DFT results

| Compound | Symmetry | System | Theory | Remark | Result | experiment |
|---|---|---|---|---|---|---|
| Cu | - | (331)-oriented surface | r²SCAN | - | workfunction 4.45 eV | Cu (fcc, Fm-3m): work function = 4.65 eV (polycrystal, photoelectric) |
| NiSeO4 | Cmcm | - | Boltzmann equation in r2SCAN+U | without scattering by spins | ratio of κ_ph along the most conductive direction to that along the least conductive (300 K, Boltzmann equation, r²SCAN+U) 1.43; smallest principal value of the lattice thermal conductivity tensor at 300 K from the Boltzmann transport equation with r²SCAN+U 9.27 W/(m K); κ_l,avg (300 K, phonon BTE, r2SCAN+U) 10.86 W/(m K) | - |
| monoclinic Gd2MoO6 | - | - | r2SCAN+U with the gap of HSE06, with independent particles | - | 193 nm k value of the film 0.76; film n at 193 nm 2.33 | - |
| TiCrC2 | R-3m | - | r²SCAN | - | density 5.45 g/cm^3; ΔE vs. competing phases 66 meV per atom; cohesive energy 6.27 eV per atom; electronic DOS g(E_F) 0.49 per eV per atom | - |